{"formula": "CrBaRbF6", "sg": "Imma", "xc": "r2SCAN+U", "separation of the two highest valence bands in the VBM spin channel [eV]": 0.00, "E_VBM − E_VBM(opposite spin) [eV]": 1.46}
{"formula": "LiInI4O12", "sg": "P-1", "xc": "r2SCAN+rVV10", "hole density-of-states effective mass [m_0]": 5.3, "Nv at 300 K [per cm³]": 3.1e+20, "valence-band separation Ev1 − Ev2 [eV]": 0.14}